Crystal & Symmetry & Case & measured & Theory & Remark & Surface energy [J/m2] \\
\hline
Y3Zn2Ga & P4/mmm & (110) surface, 5.0 Å film & - & DFT-HSE06 & doubtful: it includes the strain energy of another functional's geometry & 1.16 \\
PtCo(001) surface & I4$_{1}$/amd, #141 & thickness t = 9.4 Å & - & EAM (force field) & - & 2.55 \\
quicklime(11$\bar{2}$0) surface & P6$_{3}$/mmc, #194 & thickness t = 9.9 Å & CaO (Fm-3m): mean surface energy = 1.37 J/m² (296 K, surface enthalpy from heat of dissolution of powder, heat of solution calorimetry) & DFT-HSE06 & - & 0.82 \\
Ti2V2C3 & C2/m & (001) surface, 14.8 Å film & - & HSE12s & doubtful: it includes the strain energy of another functional's geometry & 2.20 \\
TaPt & P4/nmm & (110) surface, 14.2 Å film & - & SCAN+rVV10 & doubtful: it includes the strain energy of another functional's geometry & 2.39 \\
In$_{3}$Rh$_{2}$Ir(010) surface & Cmmm, #65 & thickness t = 19.7 Å & - & DFT-r2SCAN & - & 1.36 \\
cesium hexachlororuthenate(110) surface & Fm$\bar{3}$m, #225 & thickness t = 3.6 Å & - & r2SCAN+D3(BJ) & doubtful: it includes the strain energy of another functional's geometry & 0.19 \\
MnCuSrTe$_{3}$(001) surface & P2$_{1}$/m, #11 & thickness t = 9.0 Å & - & DFT (LDA) & doubtful: it includes the strain energy of another functional's geometry & 0.50 \\
Sn & Pa-3 & (110) surface, 4.2 Å film & Sn (I41/amd): mean surface energy = 0.685 J/m² (in Sn vapour, wire stretching) & DFT (LDA) & doubtful: it includes the strain energy of another functional's geometry & 0.60 \\
Sc$_{4}$N$_{2}$Se$_{3}$(010) surface & C2/m, #12 & thickness t = 7.3 Å & - & DFT-HSE06 & - & 1.06 \\
InCuY$_{4}$(010) surface & P2$_{1}$/m, #11 & thickness t = 7.0 Å & - & DFT-PBEsol & - & 1.13 \\
AgNaN$_{2}$O$_{4}$(100) surface & Fdd2, #43 & thickness t = 7.7 Å & - & DFT-PBEsol & - & 0.11 \\
MgHg2Zn2Te5 & Imm2 & (100) surface, 8.9 Å film & - & DFT-r2SCAN & - & 0.24 \\
ZnNi$_{2}$Mn(100) surface & I4/mmm, #139 & thickness t = 5.6 Å & - & WC & doubtful: it includes the strain energy of another functional's geometry & 2.46 \\
Ti$_{6}$BP$_{2}$(10$\bar{1}$0) surface & P$\bar{6}$2m, #189 & thickness t = 16.9 Å & - & DFT-HSE06 & doubtful: it includes the strain energy of another functional's geometry & 2.52 \\
ordered Ba$_{2}$Si$_{0.5}$Ge$_{0.5}$(11$\bar{2}$0) surface & R$\bar{3}$m, #166 & thickness t = 5.5 Å & - & DFT-PBEsol & - & 0.43 \\